First-principles data

| Compound | Space group | System | Functional | Remark | γ_surf [J/m^2] |
|---|---|---|---|---|---|
| Ti2Ga | No. 63 | (001) surface, 11.3 Å film | HSE06 | doubtful: it includes the strain energy of another functional's geometry | 2.05 |
| Mg2Ga | No. 189 | (10-10) surface, 9.4 Å film | PET-OMat-S (machine-learned potential) | - | 0.57 |
| BaIrGa2 | No. 166 | (11-20) surface, 12.8 Å film | PBEsol | - | 1.05 |
| NaPbIrH6 | F-43m | (110) surface, 7.8 Å film | r2SCAN | - | 0.29 |
| Ru | R-3m | (0001) surface, 4.3 Å film | r2SCAN | - | 2.64 |
| BaBF5 | Pmn21 | (100) surface, 12.4 Å film | PBEsol | - | 0.33 |
| RuSn2 | I4/mcm | (100) surface, 12.7 Å film | r2SCAN+SOC | - | 1.13 |
| PdSn | Pnma | (110) surface, 5.0 Å film | PET-MAD-S 1.6 (machine-learned potential) | - | 1.03 |
| Ti2Fe3Pt4 | No. 12 | (001) surface, 15.3 Å film | BEEF-vdW | doubtful: it includes the strain energy of another functional's geometry | 2.17 |
| Ga2SSeTe | No. 9 | (010) surface, 10.3 Å film | MACE-MPA-0+D3(BJ) (machine-learned potential) | - | 0.69 |
| TiRu3P2 | No. 26 | (010) surface, 13.6 Å film | r2SCAN | - | 2.33 |
| PtPd5 | No. 12 | (100) surface, 4.5 Å film | r2SCAN+SOC | doubtful: it includes the strain energy of another functional's geometry | 1.58 |
| YbFe4Ge2 | No. 136 | (100) surface, 3.5 Å film | rMS-RPBEl | doubtful: it includes the strain energy of another functional's geometry | 1.53 |
| SrPbSe2 | No. 123 | (110) surface, 18.4 Å film | r2SCAN+SOC | doubtful: it includes the strain energy of another functional's geometry | 0.18 |
| VW | No. 227 | (110) surface, 8.7 Å film | HISS | doubtful: it includes the strain energy of another functional's geometry | 3.41 |
| CaF2-type UN2 | - | (111) surface, 12.1 Å film | HSE06 | - | 1.09 |